We ran TASK on hexagonal NbSi₂ (remark: not checked against measurements) and found that its spin-summed Fermi surface area is 15.1 Å⁻², its average Fermi velocity is 5.28 ×10⁵ m/s and its DOS at E_F is 0.307 states/(eV atom).
When V₂B₃ (#63) is calculated with RPBE (remark: not checked against measurements), the spin-summed Fermi surface area is 29.8 Å⁻², the average Fermi velocity is 4.09 ×10⁵ m/s and the DOS at E_F is 0.428 states/(eV atom).
When hexagonal WC is calculated with PBEsol (remark: not checked against measurements), the spin-summed Fermi surface area is 12.4 Å⁻², the average Fermi velocity is 5.58 ×10⁵ m/s and the DOS at E_F is 0.150 states/(eV atom).
When CsCl-type LuPd (Pm-3m) is calculated with LAK (remark: not checked against measurements), the spin-summed Fermi surface area is 36.4 Å⁻², the average Fermi velocity is 8.97 ×10⁵ m/s and the DOS at E_F is 0.510 states/(eV atom).